With r2SCAN meta-GGA, we obtain for GdMn2PN (Cmcm) a ΔH$_f$ of -1.1 eV atom⁻¹. With DFT (PBE), we obtain for ErPtSi (erbium platinum silicide) (P-62m) a ΔH$_f$ of -1.1 eV atom⁻¹. Calculations on Li2ZnWO5 (P4/nmm) with r2SCAN meta-GGA yield a ΔH$_f$ of -2.2 eV atom⁻¹. With r²SCAN+rVV10, we obtain for CsCuCl3 (P-3) a ΔH$_f$ of -1.4 eV atom⁻¹. With r²SCAN+U+rVV10, we obtain for Cl$_5$HRb$_2$V$_2$ (Amm2) a ΔH$_f$ of -1.6 eV atom⁻¹. With r2SCAN meta-GGA, we obtain for LiPtGe (lithium platinum germanide) (P4/nmm) a ΔH$_f$ of -0.5 eV atom⁻¹. Calculations on O$_5$TeTl$_4$ (I4/m) with r²SCAN+rVV10 yield a ΔH$_f$ of -1.0 eV atom⁻¹. Calculations on AgCr$_2$ITe$_3$ (Ima2) with r2SCAN meta-GGA yield a ΔH$_f$ of -0.4 eV atom⁻¹. Calculations on Rb$_2$CuFeCl$_6$ (rubidium copper iron chloride) (Fm-3m) with r²SCAN+rVV10 yield a ΔH$_f$ of -1.6 eV atom⁻¹. Calculations on CuPt-ordered InAlP2 (R3m) with r²SCANh yield a ΔH$_f$ of -0.6 eV atom⁻¹. With r2SCAN meta-GGA, we obtain for KY(CO$_3$)$_2$ (potassium yttrium carbonate) (C2/c) a ΔH$_f$ of -2.3 eV atom⁻¹. Calculations on LuTa$_3$B$_6$ (lutetium tantalum boride) (Amm2) with DFT (PBE) yield a ΔH$_f$ of -0.8 eV atom⁻¹. With r²SCAN+rVV10, we obtain for BaAl$_2$Te$_4$ (barium aluminum telluride) (I422) a ΔH$_f$ of -1.1 eV atom⁻¹. With r2SCAN meta-GGA, we obtain for Zr$_2$CrH$_6$ (zirconium chromium hydride) (I4/mmm) (treated as non-magnetic) a ΔH$_f$ of -0.3 eV atom⁻¹. With r²SCAN+rVV10, we obtain for CuW3TeI5 (P-1) a ΔH$_f$ of -0.2 eV atom⁻¹. With r²SCAN+rVV10, we obtain for Bi3O4Br2 (Cmmm) a ΔH$_f$ of -1.2 eV atom⁻¹.